crystal & case & functional & remark & result \\
\hline
Ruddlesden-Popper Sr$_2$TiO$_4$ with 1 Sr replaced by Pb per 4 formula units & stress-free, space group Cm & DD-PBE0 on r²SCAN+rVV10 geometries & not checked against measurements & theoretical energy band gap 2.53 eV \\
polar orthorhombic (Pca21) ZrO2 with Ba on 3.12% of the cation sites and compensating vacancies on 1.56% of the O sites & (111) film at +1% biaxial strain, one quasi-random Zr31BaO63 cell & HSE06 on r²SCAN+rVV10 geometries & not checked against measurements & theoretical energy band gap (counting any defect levels) 5.29 eV \\
planar-constrained hexagonal h-Al$_{0.67}$Sc$_{0.33}$N with 2.08% of the cations replaced by Ca and 2.08% by Hf & fully relaxed Al$_{30}$Sc$_{16}$HfCaN$_{48}$ supercell, one special quasi-random structure & DFT-r2SCAN & the same calculation in HSE06 missed its lab check & theoretical energy band gap (counting any defect levels) 1.94 eV \\
a parallel bilayer of H-MoTe2 in AbA BcB stacking & under a vertical pressure of 1 GPa, sites lettered from the bottom, anions in capitals & HSE06 on r²SCAN+rVV10 geometries & not checked against measurements & theoretical energy band gap 1.38 eV \\
polar Pca2₁ phase of Hf$_{0.5}$Zr$_{0.5}$O$_2$ with 12.5 cat.% Ga and 12.5 cat.% Nb & zero external stress, one special quasi-random Hf$_{12}$Zr$_{12}$Ga$_4$Nb$_4$O$_{64}$ cell, domain-wall-free switching with interchange of the spacer and polar layers & HSE06 on r²SCAN+rVV10 geometries & another path to the same state is lower & theoretical energy band gap (at the transition state) 4.87 eV \\
AbC BcA stacking configuration of parallel bilayer PtS$_2$ & site letters run upward through the stack, cations lowercase and anions uppercase & HSE06 on r²SCAN+rVV10 geometries & not checked against measurements & theoretical energy band gap 2.07 eV \\
perovskite-phase CaZrO$_3$ & coherently strained (111) film, biaxial ε$_∥$ = 0%, P21/c symmetry & HSE06 on r²SCAN+rVV10 geometries & not checked against measurements & theoretical energy band gap 5.59 eV \\
GaN with 25% cation-site Gd doping in the layered-hexagonal (h-BN-type) phase, layers held planar & fully relaxed Ga$_{36}$Gd$_{12}$N$_{48}$ supercell, one special quasi-random structure & r²SCAN+rVV10 & the same calculation in HSE06 missed its lab check; 4f levels left out & theoretical energy band gap (counting any defect levels) 1.38 eV \\
rutile cell of 8 TiO$_2$ formula units in which germanium replaces 1 of the titanium atoms & (110) thin film commensurately strained to IrO$_2$, film space group Cm & HSE06 on r²SCAN+rVV10 geometries & not checked against measurements; for one orientation of the dopants & theoretical energy band gap 3.54 eV \\
periodic (101) heterostructure of rutile-structured TiO$_2$ and GeO$_2$ & alternating 1 and 1 cation layers, stress-free, space group P21/c & DD-PBE0 on r²SCAN+rVV10 geometries & not checked against measurements & theoretical energy band gap 3.12 eV \\
rock salt ZnO & under no external stress & HSE06 on r²SCAN+rVV10 geometries & this method missed its lab check & theoretical energy band gap 2.85 eV \\
180° ferroelectric domain wall lying in the (11-20) plane of wurtzite ZnS & armchair inversion domain wall, biaxial strain of -2% normal to the polar axis & HSE06 on r²SCAN+rVV10 geometries & not checked against measurements; small changes of the gap are unreliable & theoretical energy band gap (of a single domain, on the supercell's k-mesh) 3.36 eV; theoretical energy band gap (with the walls, on the supercell's k-mesh) 3.42 eV; VBM shift relative to a single domain 0.00 eV; CBM relative to the single-domain CBM 0.06 eV \\
non-polar orthorhombic (Pbcn) ZrO2 with Sn on 37.5% of the cation sites & stress-free, one quasi-random Zr20Sn12O64 cell & HSE06 on r²SCAN+rVV10 geometries & not checked against measurements & theoretical energy band gap (counting any defect levels) 4.99 eV \\
(Sc, F) co-substituted perovskite CaTiO$_3$ (1 Sc on Ti sites and 1 F on O sites per 8 formula units) & minimum-energy configuration among those examined, symmetry P1, at zero applied stress & DD-PBE0 on r²SCAN+rVV10 geometries & not checked against measurements & theoretical energy band gap 4.04 eV \\
zinc- and titanium-codoped wurtzite GaN, with 8.33% and 8.33% of cation sites occupied, respectively & (0001) film, in-plane biaxial strain -2%, a single quasi-random Ga$_{40}$Zn$_4$Ti$_4$N$_{48}$ configuration & DFT-r2SCAN & the same calculation in HSE06 missed its lab check & theoretical energy band gap (counting any defect levels) 1.77 eV \\
wurtzite GaN with 8.33% Y on the cation sublattice & film orientation (0001), +1% biaxial strain, single quasi-random Ga$_{44}$Y$_4$N$_{48}$ supercell, lowest unconstrained path located for switching 48 formula units & HSE06 on r²SCAN+rVV10 geometries & - & theoretical energy band gap (at the transition state) 2.86 eV \\
titanium-doped tetragonal-phase ZrO$_2$ (P42/nmc), doping level 12.5% of cation sites & Zr$_{28}$Ti$_4$O$_{64}$ SQS supercell, one configuration, matched to the polar phase's (111) plane at -2% biaxial strain, own lowest-energy orientation & HSE06 on r²SCAN+rVV10 geometries & not checked against measurements; the tetragonal cell is distorted, and is tetragonal only on average & theoretical energy band gap (counting any defect levels) 4.79 eV \\
cubic zinc-blende Al$_{0.75}$Sc$_{0.25}$N with 16.7% of the cations substituted by Ga & fully relaxed Al$_{28}$Sc$_{12}$Ga$_8$N$_{48}$ supercell, one special quasi-random structure & DFT (LDA) & the same calculation in HSE06 missed its lab check & theoretical energy band gap (counting any defect levels) 2.94 eV \\
rock salt GaN with O on 6.25% of the anion sites and compensating vacancies on 2.08% of the cation sites & stress-free, Ga47N45O3 cell & HSE06 on r²SCAN+rVV10 geometries & this method missed its lab check & theoretical energy band gap (counting any defect levels) 2.03 eV \\
Hf$_{0.5}$Zr$_{0.5}$O$_2$:Sb (6.25 cat%) in the monoclinic P21/c phase with compensating V_O on 1.56% of sites & fully relaxed Hf$_{15}$Zr$_{15}$Sb$_2$O$_{63}$ supercell, one special quasi-random structure & r²SCAN+rVV10 & not checked against measurements & theoretical energy band gap (counting any defect levels) 2.35 eV \\
GaN with 41.7% cation-site Sc doping in the layered-hexagonal (h-BN-type) phase, layers held planar & ε$_{xx}$ = ε$_{yy}$ = -1% referred to the wurtzite phase's (0001) plane, one SQS realization, Ga$_{28}$Sc$_{20}$N$_{48}$ & DFT-r2SCAN & the same calculation in HSE06 missed its lab check & theoretical energy band gap (counting any defect levels) 2.39 eV \\
zinc-blende phase of AlN in which magnesium substitutes for 2.08% of the cations and oxygen for 2.08% of the anions & fully relaxed Al$_{47}$MgN$_{47}$O supercell, one special quasi-random structure & r²SCAN+rVV10 & the same calculation in HSE06 missed its lab check & theoretical energy band gap (counting any defect levels) 3.66 eV \\
polar orthorhombic (Pca21) Hf0.5Zr0.5O2 with Ti on 6.25% of the cation sites & (111) film at 0% biaxial strain, one quasi-random Hf15Zr15Ti2O64 cell, lowest unconstrained path found for polarization reversal in 32 formula units & HSE06 on r²SCAN+rVV10 geometries & - & theoretical energy band gap (at the transition state) 5.09 eV \\
B3-type AlN with cation-site occupancies of 25% Ca and 25% Hf & fully relaxed Al$_{24}$Ca$_{12}$Hf$_{12}$N$_{48}$ supercell, one special quasi-random structure & DFT-PBEsol & the same calculation in HSE06 missed its lab check & theoretical energy band gap (counting any defect levels) 1.36 eV \\